DFT results

## diamond cubic elemental silicon [Fd-3m, No. 227], complex formed by Au at a substitutional site and Ge at a substitutional site (Au(Si)–Ge(Si)), spin-polarized, total moment 2 μB at charge state +1 and 3 μB at charge state 0
HSE results
remark: the spin is unsure
ΔQ in the one-dimensional configuration coordinate diagram (+1/0): 1.44 amu^½ Å
largest atomic displacement between the +1 and 0 charge states: 0.06 angstrom

## hydroxylated α-Al2O3(0001) with 15.3 bridging OH per nm², reaction O-H* + Sn(OMe)4 → O-Sn(OMe)3* + MeOH (first ligand exchange), A_cell = 1.37 nm²
transition-state theory on r²SCAN+rVV10 results
remark: this method missed its lab check on barriers; the products lie above the transition state
log10 of the rate constant (s⁻¹) for reaction from the adsorbed state at 100 °C: 10.1
log10 of the rate constant (s⁻¹) for reaction from the adsorbed state at 200 °C: 10.7
log10 of the rate constant (s⁻¹) for reaction from the adsorbed state at 300 °C: 11.1
log10 of the rate constant (s⁻¹) for reaction from the adsorbed state at 400 °C: 11.3